Calculated properties

Crystal; Symmetry; Method; Result; expt.
RbBaZnF6; Imma; r²SCAN; "4p orbital population per Rb atom (occupied states) 6.0; rubidium 4p band centre (filled states only, valence band top at zero) -7.19 eV; 5p orbital population per Ba atom (occupied states) 5.9; barium 5p band centre (filled states only, valence band top at zero) -8.66 eV; 3d orbital population per Zn atom (occupied states) 9.6; zinc 3d band centre (filled states only, valence band top at zero) -4.87 eV"; -
cubic MgNiPdGa; F-43m; r²SCAN; "Ni 3d projected DOS at the Fermi level (states/eV per Ni atom) 0.75; Pd 4d projected DOS at the Fermi level (states/eV per Pd atom) 0.28; Ga 4s projected DOS at the Fermi level (states/eV per Ga atom) 0.071; Ga 4p projected DOS at the Fermi level (states/eV per Ga atom) 0.52"; -
tetragonal BaCu4SbP2; P4/mmm; r²SCAN; "Re(ε) at 633 nm -0.30; ε2 at 633 nm 8.7"; -
Ti3Ir2Sn3; P-62m; r²SCAN; bulk modulus K 149 GPa; -
orthorhombic BaHf2CuAs4; Cmcm; r²SCAN; "magnitude of the Hf quadrupole coupling constant 196 MHz; highest NQR transition frequency for Hf 40.0 MHz; electric field gradient Vzz at Cu -2.40 ×10²¹ V/m²; EFG asymmetry parameter η at the Cu site 0.77; magnitude of the Cu quadrupole coupling constant 12.8 MHz; highest NQR transition frequency for Cu 6.98 MHz"; -
hexagonal CaNi3Sn2; P6_3/mmc; r²SCAN; worst-axis resistivity scaling figure of merit ρ0 × λ 48.8 ×10⁻¹⁶ Ω m²; -
orthorhombic Sr3Ni4Ir2As6; Immm; r²SCAN; ΔHf -0.70 eV atom⁻¹; -
triclinic CsS3; P-1; r2SCAN+rVV10; "formation energy relative to the convex hull 22 meV/atom; E_coh 3.17 eV atom⁻¹; density 3.02 g/cm³"; density 3.076 g/cm³ (triclinic)
tetragonal CoRuGa2; P4/mmm; r²SCAN; density of states at the Fermi level 0.29 per eV per atom; -
cubic Ca3AsN; Pm-3m; r2SCAN + spin-orbit coupling; "depth of the split-off band below the valence-band maximum 0.12 eV; energy separation of the spin-split valence bands 0.00 meV; VB spin-splitting coefficient α 0.00 eV Å; conduction-band spin splitting 0.00 meV; coefficient α of the linear-in-k spin splitting in the conduction band 0.00 eV Å"; -
tetragonal Hf2RhCu; P4/mmm; r²SCAN; "Hf 5d projected DOS at the Fermi level (states/eV per Hf atom) 1.20; Rh 4d projected DOS at the Fermi level (states/eV per Rh atom) 0.66; Cu 3d projected DOS at the Fermi level (states/eV per Cu atom) 0.27"; -
triclinic C11H18N4O5SZn; P-1; r2SCAN+rVV10; dNN(Zn–O) 1.95 Å; -
rhombohedral AgRhSe2; R-3m; r²SCAN; "G 18.9 GPa; Young's modulus of elasticity 52.6 GPa; transverse contraction ratio 0.39; density 6.86 g/cm³; bulk modulus of elasticity 76.5 GPa; universal anisotropic index 7.5"; -
triclinic C36H34O4; P-1; HSE06; "computed minimum direct energy gap 2.17 eV; computed band gap in the presence of spin-orbit coupling 2.05 eV"; -
monoclinic Ca2RuSi2; C2/m; r²SCAN; "average atomic basin volume of calcium from Bader analysis 14.4 Å³; average atomic basin volume of ruthenium from Bader analysis 24.0 Å³; average atomic basin volume of silicon from Bader analysis 25.5 Å³"; -
tetragonal CaNbGe; P4/nmm; r²SCAN; bulk modulus K 63 GPa; -